amorphous SiO2 with 4.1 OH per nm², reaction Ru(PhEt)(Et-chd) → Ru(PhEt)* + Et-chd (Ru(PhEt)(Et-chd) = (1-ethyl-1,4-cyclohexadiene)(ethylbenzene)ruthenium) at a full inhibitor layer of acetic acid (bound by AcOH + OH* → C2H3O2* + H2O; 3.4 per nm²), 1.45 nm² cell, gas at 10 Pa by transition-state theory on optB88-vdW//r²SCAN+rVV10 (remark: not checked against measurements; from a constrained structure, not a true saddle; one patch of a glass that a learned potential made; the constraint may raise the top; the slab has a lower form; the true top may be higher; with estimated vibrations) => lg(k/s⁻¹) for the reaction starting from the adsorbed state, 250 °C -15.5
a-Si3N4 with an areal density of 4.3 per nm² for NH2 and 4.3 per nm² for NH, reaction [CHO2]* + Ru(EtCp)2 → EtCp* + [CHO2]Ru(EtCp) (Ru(EtCp)2 = bis(ethylcyclopentadienyl)ruthenium) at a full inhibitor layer of HCOOH (bound by HCOOH + NH2* → CHO2* + NH3; 4.3 per nm²), less one molecule per cell,, at a gas pressure of 10 Pa, in a 1.16 nm² simulation cell by transition-state theory on ωB97M-V//r²SCAN+rVV10 (remark: not checked against measurements; a higher saddle may lie on the way; crowded by its periodic images; from a constrained structure, not a true saddle; its edge-sharing tetrahedra may be unusually reactive; one patch of a glass that a learned potential made; the slab has a lower form; with estimated vibrations) => lg(k/s⁻¹) for the reaction starting from the adsorbed state, 250 °C -29.2